1. bare Ru(0001), methoxo(methyl)bis(methylcyclopentadienyl)hafnium adsorbed on a full inhibitor layer of butylphosphonic acid (bound by BuPO3H2 → PC4H10O3* + ½ H2; 5.7 per nm²), 1.57 nm² cell, gas at 10 Pa: transition-state theory on r²SCAN+rVV10 (remark: not checked against measurements; the reference layer relaxed to a lower form; with estimated vibrations) log10(θ) at adsorption-desorption equilibrium for the intact molecule, 250 °C, reactions ignored -9.3
2. non-crystalline SiO₂ with 4.1 surface OH groups per square nanometer, MoCl5 adsorbed on a full inhibitor layer of pivalic acid (bound by tBuCOOH + OH* → C5H9O2* + H2O; 2.8 per nm²), 1.45 nm² surface unit cell, gas-phase pressure of 10 Pa: transition-state theory on rev-vdW-DF2//r²SCAN+rVV10 (remark: not checked against measurements; one patch of a glass that a learned potential made; the slab has a lower form; with estimated vibrations) log10(θ) at adsorption-desorption equilibrium for the intact molecule, 400 °C, reactions ignored -8.3
3. bare Mo(110), trimethoxy(phenyl)silane adsorbed, 1.12 nm² cell, gas at 10 Pa: transition-state theory on rev-vdW-DF2//r²SCAN+rVV10 (remark: this method missed its lab check on desorption; crowded by its periodic images) log10(θ) at adsorption-desorption equilibrium for the intact molecule, 250 °C, reactions ignored 0.0
4. bare TiN(100) slab, bis(tert-butylimido)bis(dimethylamido)molybdenum adsorbed on a full inhibitor layer of 3-hexyne (bound by hexyne → C6H9* + ½ H2; 2.8 per nm²), less one molecule per cell,, 1.78 nm² surface unit cell, gas-phase pressure of 10 Pa: transition-state theory on r²SCAN+rVV10 (remark: not checked against measurements; with estimated vibrations) log10(θ) at adsorption-desorption equilibrium for the intact molecule, 250 °C, reactions ignored -6.4
5. amorphous Si₃N₄ with 4.3 NH₂ and 4.3 NH per 100 Å² of surface, Hf(NO3)4 adsorbed on a full inhibitor layer of acetic acid (bound by AcOH + NH2* → C2H3O2* + NH3; 4.3 per nm²), less one molecule per cell,, 1.16 nm² surface unit cell, gas-phase pressure of 10 Pa: transition-state theory on r²SCAN+rVV10 (remark: not checked against measurements; one patch of a glass that a learned potential made; the slab has a lower form; with estimated vibrations) log10(θ) at adsorption-desorption equilibrium for the intact molecule, 250 °C, reactions ignored -2.4
6. clean (0001) facet of Co, MoO2Cl2 adsorbed on a full inhibitor layer of ethanol (bound by EtOH → C2H5O* + ½ H2; 5.4 per nm²), less one molecule per cell,, 1.47 nm² surface unit cell, gas-phase pressure of 10 Pa: transition-state theory on optB88-vdW//r²SCAN+rVV10 (remark: not checked against measurements; the reference layer relaxed to a lower form; with estimated vibrations) log10(θ) at adsorption-desorption equilibrium for the intact molecule, 400 °C, reactions ignored 0.0
7. clean (111) facet of Cu, dichlorobis(cyclopentadienyl)hafnium adsorbed on a full inhibitor layer of acetic acid (bound by AcOH → C2H3O2* + ½ H2; 6.7 per nm²), 1.48 nm² surface unit cell, gas-phase pressure of 10 Pa: transition-state theory on r²SCAN+rVV10 (remark: not checked against measurements; with estimated vibrations) log10(θ) at adsorption-desorption equilibrium for the intact molecule, 250 °C, reactions ignored -10.6
8. unpassivated a-Al₂O₃ slab without adsorbates, MoCl5 adsorbed on a full inhibitor layer of (dimethylamino)trimethylsilane (bound by SiMe3(NMe2) → SiC4H12N* + CH3*; 0.9 per nm²), 1.11 nm² surface unit cell, gas-phase pressure of 10 Pa: transition-state theory on optB88-vdW//r²SCAN+rVV10 (remark: not checked against measurements; one patch of a glass that a learned potential made; with estimated vibrations) log10(θ) at adsorption-desorption equilibrium for the intact molecule, 400 °C, reactions ignored -2.9
9. bare W(110), bis(ethylbenzene)molybdenum adsorbed on a full inhibitor layer of pyridine (bound by pyridine → C5H4N* + ½ H2; 4.7 per nm²), less one molecule per cell,, 1.48 nm² cell, gas at 10 Pa: transition-state theory on optB88-vdW//r²SCAN+rVV10 (remark: not checked against measurements; a structure isn't fully relaxed; with estimated vibrations) log10(θ) at adsorption-desorption equilibrium for the intact molecule, 250 °C, reactions ignored -3.1
10. amorphous HfO2 with 6.7 OH per nm², aniline adsorbed, 1.19 nm² cell, gas at 10 Pa: transition-state theory on rev-vdW-DF2//r²SCAN+rVV10 (remark: not checked against measurements; one patch of a glass that a learned potential made) log10(θ) at adsorption-desorption equilibrium for the intact molecule, 250 °C, reactions ignored -3.7
11. hydroxylated (1̄11) surface of monoclinic ZrO₂, with 4.5 bridging OH groups per nm², H2 adsorbed on a full inhibitor layer of (dimethylamino)trimethylsilane (bound by SiMe3(NMe2) + H* → SiC3H9* + C2H7N; 3.0 per nm²), 1.33 nm² surface unit cell, gas-phase pressure of 10 Pa: transition-state theory on optB88-vdW//r²SCAN+rVV10 (remark: r2SCAN+rVV10 missed its lab check on layers' densities and losses) log10(θ) at adsorption-desorption equilibrium for the intact molecule, 250 °C, reactions ignored -5.9
12. disordered RuO₂/Ru(0001) with 3.8 OH nm⁻², a stand-in for ruthenium's native oxide, HfCl4 adsorbed on a full inhibitor layer of bis(dimethylamino)dimethylsilane (bound by SiMe2(NMe2)2 + H* → SiC4H12N* + C2H7N; 1.9 per nm²), 1.57 nm² surface unit cell, gas-phase pressure of 10 Pa: transition-state theory on rev-vdW-DF2//r²SCAN+rVV10 (remark: not checked against measurements; its electronic state is in doubt; one patch of a glass that a learned potential made; with estimated vibrations) log10(θ) at adsorption-desorption equilibrium for the intact molecule, 250 °C, reactions ignored -10.7
13. amorphous TiO2 with 4.1 OH per nm², tricarbonyl(trimethylenemethane)ruthenium adsorbed on a full inhibitor layer of butylphosphonic acid (bound by BuPO3H2 + OH* → PC4H10O3* + H2O; 3.4 per nm²), 1.46 nm² cell, gas at 10 Pa: transition-state theory on rev-vdW-DF2//r²SCAN+rVV10 (remark: not checked against measurements; one patch of a glass that a learned potential made; with estimated vibrations) log10(θ) at adsorption-desorption equilibrium for the intact molecule, 250 °C, reactions ignored -8.2